| formula | symmetry | case | theory | calculated band gap [eV] | observed |
|---|---|---|---|---|---|
| Ga3P3H2 | No. 160 | sheet, 2-layer stack | DFT-LDA | 0.50 | - |
| In4GaP5 | Imm2 | - | HSE06@PBE | 1.52 | Ga0.2In0.8P (alloy, F-43m): band gap = 1.54 eV (single crystal, 300 K, direct, absorption) |
| chalcopyrite copper gallium diselenide (1 1 0) | - | film 5.9 angstroms in thickness | HSE06+D3(BJ) | 1.46 | bulk CuGaSe2 (chalcopyrite, I-42d): band gap = 1.68 eV |
| titanium orthosilicate (TiSiO4) | No. 5 | - | HSEsol | 5.42 | - |